Calculated properties

crystal  symmetry  case  functional  interatomic distance of the most elongated Zn-O neighbor pair at 31.5% applied shear strain [Å]
OZn  P6₃mc  wurtzite phase, under pure shear stress on the (0001) plane in the [21̄1̄0] direction  r²SCAN  2.008